When rhombohedral ordered ScGa0.5Al0.5Se3 (space group R3) is calculated with GGA-PBEsol, the directionally averaged hole effective mass (harmonic mean) is 0.327 m_0, the isotropic shear modulus μ (Hill approximation) is 30.05 GPa, the Hill-averaged Young's modulus is 75.69 GPa, the stiffness matrix element C11 is 102.1 GPa and the stiffness matrix element C12 is 37.52 GPa. When monoclinic ordered W0.5Mo0.5S0.25Se1.75 (space group Cm) ((100) biaxial strain, ε∥ = +1.5%, ε⊥ = 0) is calculated with PBE+D3(BJ), the directionally averaged hole effective mass (harmonic mean) is 0.810 m_0, the strain-induced change in total energy is 6.334 meV per atom and the average in-plane stress (tensile positive) is 3.368 GPa. When pyrite-type ruthenium disulphide (space group Pa-3) is calculated with r²SCAN, the directionally averaged hole effective mass (harmonic mean) is 0.975 m_0. When NaFeHf2O6 (space group Amm2) is calculated with GGA-PBEsol (remark: not the ground state; doubtful), the directionally averaged hole effective mass (harmonic mean) is 1.915 m_0. When monoclinic ordered Mg0.75Zn0.25S (space group C2/m) (-1.2% (010) biaxial strain) is calculated with LDA (remark: doubtful), the directionally averaged hole effective mass (harmonic mean) is 0.680 m_0. When trigonal In5GaP6 (indium gallium phosphide) (space group P3m1) (under uniaxial strain of +1.5% in the [0001] direction, other dimensions fixed) is calculated with SCAN, the directionally averaged hole effective mass (harmonic mean) is 0.165 m_0. We ran SCAN on trigonal ordered AlAs0.5Sb0.5 (space group P3m1) and found that its directionally averaged hole effective mass (harmonic mean) is 0.248 m_0. When Al2SeS (space group Pmn21) is calculated with LDA, the directionally averaged hole effective mass (harmonic mean) is 0.840 m_0. We ran GGA-PBE on trigonal ordered Cd0.5Zn0.5Te (space group P3m1) (+0.75% (0001) biaxial strain) and found that its directionally averaged hole effective mass (harmonic mean) is 0.168 m_0, its strain-induced change in total energy is 0.666 meV per atom and its average in-plane stress (tensile positive) is 0.537 GPa. When α-quartz SiO2 (space group P3221) (+1.5% biaxial strain in the (11-20) plane) is calculated with PBE+D3(BJ) (remark: doubtful), the directionally averaged hole effective mass (harmonic mean) is 3.268 m_0. When rhombohedral aluminium carbide (+0.8% (0001) biaxial strain) is calculated with GLLB-SC, the directionally averaged hole effective mass (harmonic mean) is 0.727 m_0. We ran PBE+D3(BJ) on CdCl2-type nickel(II) chloride (-1% (0001) biaxial strain) and found that its directionally averaged hole effective mass (harmonic mean) is 1.210 m_0, its maximum atom-resolved spin moment is 1.440 μ_B, its strain-induced change in total energy is 1.720 meV per atom and its average in-plane stress (tensile positive) is -1.240 GPa. As measured, unstrained NiCl2 (CdCl2 type, R-3m) has an ordered moment of 2.11 μB (for Ni). We ran PBE+U on BiVO4 (space group Cmmm) (remark: doubtful: the gap is so narrow that the bands may be inverted) and found that its directionally averaged hole effective mass (harmonic mean) is 0.242 m_0. When monoclinic TiGeO4 (space group P21/c) is calculated with GGA-PBE, the directionally averaged hole effective mass (harmonic mean) is 1.814 m_0. We ran LAK on tetragonal ordered Si0.5Ge2.5N4 (space group I-4) (-0.75% (001) biaxial strain) (remark: doubtful) and found that its directionally averaged hole effective mass (harmonic mean) is 1.515 m_0. When Ba2TiSnO6 (space group P4/mmm) (+1% uniaxial strain along [001]) is calculated with r²SCAN (remark: doubtful), the directionally averaged hole effective mass (harmonic mean) is 1.166 m_0. We ran LDA on a two-dimensional crystal of MoSeTe (+2.4% in-plane biaxial strain) (remark: doubtful) and found that its directionally averaged hole effective mass (harmonic mean) is 0.584 m_0. When tetragonal Bi2ScAlO6 (bismuth scandium aluminum oxide) (space group P4/mmm) is calculated with GGA-PBE (remark: doubtful), the directionally averaged hole effective mass (harmonic mean) is 1.488 m_0. We ran GGA-PBEsol on tetragonal ordered MgZr0.5Ti0.5O3 (space group I4mm) (remark: doubtful) and found that its directionally averaged hole effective mass (harmonic mean) is 1.408 m_0. When tetragonal PbSnO2 (lead tin oxide) (space group P4mm) (uniaxially strained by -1% along [001]) is calculated with PBE+D3(BJ), the directionally averaged hole effective mass (harmonic mean) is 2.257 m_0, the strain-induced change in total energy is 0.311 meV per atom and the uniaxial stress σ (positive in tension) is -0.303 GPa. When Ba2MgS3 (space group P-6) is calculated with GGA-PBE (remark: doubtful), the directionally averaged hole effective mass (harmonic mean) is 1.434 m_0. We ran LDA on rhombohedral ordered Sn0.2Si0.8C (space group R3m) (-1.5% (0001) biaxial strain) and found that its directionally averaged hole effective mass (harmonic mean) is 0.604 m_0, its strain-induced change in total energy is 8.739 meV per atom and its average in-plane stress (tensile positive) is -8.683 GPa. When antifluorite lithium telluride (space group Fm-3m) is calculated with GGA-PBEsol, the directionally averaged hole effective mass (harmonic mean) is 0.460 m_0. We ran r²SCAN on trigonal Na2LiFeF6 (sodium lithium iron fluoride) (space group P-3m1) (remark: doubtful) and found that its directionally averaged hole effective mass (harmonic mean) is 5.411 m_0. We ran GGA-PBE on orthorhombic SnGe2N4 (space group Imma) (+2% (001) biaxial strain) and found that its directionally averaged hole effective mass (harmonic mean) is 0.717 m_0. We ran AM05 on CaH12O6Br2 (space group P321) and found that its directionally averaged hole effective mass (harmonic mean) is 1.353 m_0. When monoclinic Zr3Si3N8 (space group Pm) is calculated with GGA-PBE (remark: doubtful), the directionally averaged hole effective mass (harmonic mean) is 1.517 m_0. We ran LDA on cubic RbO4Cl (space group F-43m) (+2.4% (001) biaxial strain) (remark: doubtful) and found that its directionally averaged hole effective mass (harmonic mean) is 2.233 m_0. We ran r²SCAN on monoclinic ordered Mg0.75Cd0.25O (space group Cm) and found that its directionally averaged hole effective mass (harmonic mean) is 2.323 m_0. When orthorhombic NaAuO (sodium gold oxide) (space group Cmme) is calculated with r²SCAN (remark: doubtful), the directionally averaged hole effective mass (harmonic mean) is 1.492 m_0. We ran PBE+D3 on trigonal Sn3S5Se (space group P3m1) (uniaxially strained by -1% along [11-20]) and found that its directionally averaged hole effective mass (harmonic mean) is 0.557 m_0. We ran GGA-PBE on a two-dimensional crystal of W3S5Se (uniaxially strained by +0.75% along a shortest lattice vector) (remark: doubtful) and found that its directionally averaged hole effective mass (harmonic mean) is 2.368 m_0.